First-principles data

According to GGA-PBE, rhombohedral La2Ni7 (-2% biaxial strain in the (0001) plane) has a density of states within about 0.4 eV of the Fermi energy of 0.915 states/eV per atom.
According to LDA, CaPb2 in P63/mmc (on the lattice of CaIn2) has a density of states within about 0.4 eV of the Fermi energy of 0.465 states/eV per atom.